{"compound": "2D GeS (monolayer, SnS prototype)", "system": "at +2% strain along the zigzag axis with the other axis held, in a form with no polar shift, on the polar form's lattice", "method": "DFT (r2SCAN)", "remark": "not checked against measurements", "total energy with respect to the polar structure [meV per 4-atom cell]": 973.16}